ordered Mg0.125Cd0.125Zn0.75O in Pm, #6; HSE06+D3(BJ) (remark: doubtful: it includes the strain energy of another functional's geometry); MgZn3O4–CdZn3O4 mixing energy (Pm endmembers as reference) 5.417 meV atom⁻¹